DFT results

- Co6Cu in C2/m, monoclinic: DFT-r2SCAN formation enthalpy 0.03 eV per atom